First-principles data

r2SCAN predicts that the Ru(0001)/Ti(0001) coincidence interface with a solute Zn atom (in place of the most compressed Ru, solute density 1 per 1.01 nm², commensurate at 16:13 surface cells, rotated through 13.9°, Ti lattice strained by 2.2% and 2.2%) (remark: not checked against measurements; an idealized interface, with no sites tried inside the Ti) has a solute binding energy relative to a substitutional site in bulk Ru, negative if bound of -0.24 eV.